{"compound": "bare (110) face of NiAl", "system": "surface Ni atom (bonded to 6 Al and 4 Ni, and to Sn of the adsorbate; 0.1 Å below the adsorbate-free surface's top heavy atom) beside intact adsorbed Sn(NMe2)4, adsorbate coverage of 1.08 per nm²", "method": "r2SCAN+rVV10", "remark": "partly dissociated, with a bond stretched by over 18%", "shortest Ni–Al bond [Å]": 2.42, "longest Ni–Al bond [Å]": 2.58, "smallest bonded Ni–Ni distance [Å]": 2.75, "longest Ni-Ni bond distance [Å]": 2.93, "distance from surface Ni to the bonded Sn atom of the adsorbate [Å]": 2.48}